DFT results

r2SCAN+D3(BJ)-ATM predicts that LaY3Al4O12 [Im-3m] (remark: doubtful: the cell and its end members may not have kept one structure) has an energy of mixing from LaAlO3 and YAlO3 in the Pm-3m structure of 4.266 meV/atom.